{"formula": "HCN adsorbed on Co/Si-terminated CoSi(100)", "xc": "rev-vdW-DF2", "nearest surface Co distance from adsorbate C [Å]": 1.87, "nearest surface Si distance from adsorbate N [Å]": 1.85, "nearest surface Co distance from adsorbate N [Å]": 2.06, "d_C–H of the adsorbed species [Å]": 1.09, "d_C–N of the adsorbed species [Å]": 1.25}